{"compound": "pristine Ir(111)", "system": "Ir atom (bonded to 5 C, and to 3 Ir of the surface) of intact adsorbed (1,3-cyclohexadiene)(methylcyclopentadienyl)iridium, adsorbate coverage of 0.98 per nm²", "method": "r²SCAN+rVV10", "remark": "partly dissociated, with a bond stretched by over 18%", "d_min(Ir–C) [Å]": 2.11, "maximum Ir–C bond length [Å]": 2.23, "shortest bond length Ir-Ir (to the surface) [Å]": 2.55, "longest bond length Ir-Ir (to the surface) [Å]": 2.80, "height above the topmost non-hydrogen atom of the adsorbate-free surface [Å]": 2.1}